TiHfGe2O8 in Imm2, neutral interstitial hydrogen atom (H_i), vs. pure elements, 24 atoms/cell
functional: DFT-LDA
remark: doubtful: it includes the strain energy of another functional's geometry
energy of formation: 0.10 eV

CrW2S4Se2 in P3m1
functional: r²SCAN+rVV10
cell length a: 3.176 Å
lattice constant c: 19.52 Å

Sr2Ta2O7 in Cmcm, Sc substituting for Sr (6-fold site), 25% Sc
functional: MS2
theoretical maximum gap around the Fermi energy: 2.956 eV
theoretical energy gap between occupied and unoccupied states: 0.000 eV
observed: undoped Sr2Ta2O7 (Cmcm): band gap 4.6 eV (powder)

PbAu2Yb2 in P4/mbm, arsenic on the lead site (As_Pb), site fraction 1/6
functional: HISS
DOS near EF (about ±0.4 eV): 0.318 states/eV per atom

Y2MnSe4 in I41/amd, In substituting for Mn, 1 in 4
functional: MACE-MPA-0 (machine-learned potential)
substitutional energy: 0.00 eV

NiCoSi2 in P2_1, (100) slab, film thickness 4.4 Å
functional: r2SCAN meta-GGA
DOS near EF (about ±0.2 eV): 0.509 states/eV per atom

SnZrS2Se2 in Pmn2_1, freestanding sheet, 2L
functional: HSE06+D3(BJ)
theoretical minimum direct band gap: 1.479 eV

CoPS in P2_1/c, (001) slab, film thickness 13.3 Å
functional: HISS
theoretical energy band gap: 1.44 eV
observed: bulk CoPS (pyrite-type derivative, tetragonal): band gap 0.4 eV (298 K)